Calculated properties

Task: estimate the LAK with a full core hole on r2SCAN geometries result for a hydroxyl's O at interstitial H (charge +1) in amorphous InGaZnO4 (remark: such values missed their lab check; a learned potential made the glass; some sites aren't minima in HSE06; some sites include a lasting rearrangement of the glass).
Answer: mean O K-edge absorption centroid energy of the 9 O atoms bonded to 1 In and 1 Ga (window 528–548 eV, broadening 1 eV, energy scale calibrated to the measured peak of ZnO) 539.52 eV, mean O K-edge absorption centroid energy of the 12 O atoms bonded to 1 In and 2 Zn (window 528–548 eV, broadening 1 eV, energy scale calibrated to the measured peak of ZnO) 539.43 eV, mean shift of the O K-edge absorption onset relative to the same atom in the defect-free structure (66 sites) 1.94 eV and O K-edge absorption onset shift relative to the same atom without the defect, minimum over 66 sites 1.20 eV

Task: estimate the r2SCAN with half a core hole result for the O atom (of those within 4 Å) whose 1s level changes most at an O vacancy (charge 0) in amorphous In-Ga-Zn oxide (In:Ga:Zn = 5:1:6) (remark: such values missed their lab check; a learned potential made the glass; some sites may ionize in a larger cell; some sites include a lasting rearrangement of the glass).
Answer: O K-edge XAS centroid (528–548 eV, 1 eV broadening, calibrated to the measured ZnO peak, averaged over the 3 O sites bonded to 2 In, 1 Ga and 1 Zn) 538.41 eV, mean O K-edge absorption centroid energy of the 5 O atoms bonded to 1 In and 3 Zn (window 528–548 eV, broadening 1 eV, energy scale calibrated to the measured peak of ZnO) 538.47 eV, mean shift of the O K-edge absorption onset relative to the same atom in the defect-free structure (26 sites) -0.24 eV, O K-edge absorption onset shift relative to the same atom without the defect, minimum over 26 sites -0.73 eV, shift in the O K-edge onset energy relative to the same atom in the defect-free structure, highest value among 26 sites 0.53 eV and 1σ width of the distribution of O K-edge absorption onset shifts over 26 sites 0.32 eV